crystal	symmetry	system	expt.	method	remark	result
BNbW(001)	Cmcm	7.9 Å thick film	-	r2SCAN+SOC	-	calculated bandgap 0.0 eV
Ag₂GaZn₈(001)	C2/m	6.3 Å thick film	-	PET-OMAD-S (machine-learned potential)	-	surface formation energy 1.1 J/m2
Au₅Ba₄Sr	P4/mmm	-	-	vdW-DF3-opt2	-	DOS within ~0.2 eV of EF 0.761 states/eV per atom
Mn₃Si₄(001)	I4/mmm	9.2 Å thick film	-	HSEsol	-	work function φ 4.2 eV
CdI2-type silicon disulfide	-	Zn incorporated on the Si sublattice, 1/9 substitution	-	rev-vdW-DF2	-	calculated largest eigenvalue gap in the neighborhood of the Fermi level 0.989 eV; calculated energy gap between occupied and unoccupied states 0.000 eV
lanthanum dititanate	C2/m	-	-	MACE-MPA-0 (machine-learned potential)	-	formation energy -3.5 eV/atom
InNb₃	Pm3̄n	-	-	OFR2	-	DOS within ~0.4 eV of EF 1.312 states/eV per atom
Ge₆Ni₆Ti(101̄1)	P6/mmm	11.3 Å thick film	-	DFT (PBEsol)	-	DOS within ~0.2 eV of EF 0.798 states/eV per atom; max. atomic spin moment ms 0.000 Bohr magnetons
Se₅Sn	C2/m	-	-	rVV10	without LO-TO splitting	top zone-centre optical mode 237 cm^-1
Ge₅Si₄Sn₃	Cm	Sb incorporated on the Sn sublattice (next to 3 Ge and 1 Sn), 1/9 substitution	-	AM05	doubtful: it includes the strain energy of another functional's geometry	substitution energy 0.3 eV
BiC₂V₅Zr₆	R3m	far configuration	-	PET-OMAD-S (machine-learned potential)	-	pair interaction energy E_int (negative values indicate attraction) 0.250 eV
Cd5HgS3Se3	Cm	neutral Se vacancy (site 3 of 3), 36-atom cell	-	CAM-B3LYP	doubtful: the k-points may have missed a band edge, or a crossing of bands	calculated largest eigenvalue gap in the neighborhood of the Fermi level 4.656 eV; calculated energy gap between occupied and unoccupied states 4.656 eV
AuBiIn(112̄0)	P3m1	4.7 Å thick film	-	WC	doubtful: it includes the strain energy of another functional's geometry	surface formation energy 0.6 J/m2
Ge₄Si₃Sn₅	Pm	neutral Ge vacancy (next to 2 Si and 2 Sn), 24-atom cell, chemical potentials of the pure elements	-	r2SCAN meta-GGA	doubtful	ΔEf 1.5 eV
RuAl8	-	(100) film, about 13 Å thick ({110} on the underlying cubic axes), with Ga for the outermost Al	-	DFT (PBEsol)	-	average distance from each atom to its closest neighbor 2.670 Å; vertical height h between the lowest and highest atoms 11.15 Å; nearest-neighbour distance from a substitution site to the rest of the slab 2.688 Å
C₄Hf₂NbTa	I4/mmm	neutral Hf vacancy, 32-atom cell, chemical potentials of the pure elements	-	r2SCAN meta-GGA	-	ΔEf 6.9 eV
ScPt2Si2	P4/nmm	(100) surface, 11.6 Å film	-	r2SCAN meta-GGA	-	DOS within ~0.2 eV of EF 0.458 states/eV per atom
Ni2InSn	Pmm2	neutral Sn vacancy (site 1 of 3), 24-atom cell	-	r2SCAN meta-GGA	-	DOS within ~0.4 eV of EF 0.513 states/eV per atom
Al₂Cu₃Zn(001)	Imma	18.8 Å thick film	-	HSE06 hybrid DFT	doubtful: it includes the strain energy of another functional's geometry	surface formation energy 1.0 J/m2
dicalcium cuprate(100)	Immm	6.5 Å thick film	-	HSE06 hybrid DFT	doubtful: it includes the strain energy of another functional's geometry	surface formation energy 1.4 J/m2
γ-magnesium orthogermanate	-	C incorporated on the O sublattice, 1/32 substitution	-	r2SCAN meta-GGA	doubtful: two programs disagree under PBEsol	max. atomic spin moment ms 1.095 Bohr magnetons
HfNi2Ga	Fm-3m	(110) surface, 8.5 Å film	-	AM05	-	DOS within ~0.2 eV of EF 0.606 states/eV per atom
actinium oxychloride(100)	P4/nmm	8.4 Å thick film	-	optPBE-vdW	-	electron affinity (EA) 2.1 eV
zirconium(IV) nitride	R3̄m	-	Zr3N4 (cubic (c-Zr3N4), I-43d): band gap = 1.6 eV	r2SCAN meta-GGA	-	calculated largest eigenvalue gap in the neighborhood of the Fermi level 1.382 eV; calculated energy gap between occupied and unoccupied states 1.382 eV